Computed values

Bi6MoO12 (R-3), point defect S_O (next to 2 Bi), 4.17% S-doped by hybrid DFT (HSE06) → calculated largest energy gap near the Fermi level 3.018 eV, calculated E_LUMO − E_HOMO 3.018 eV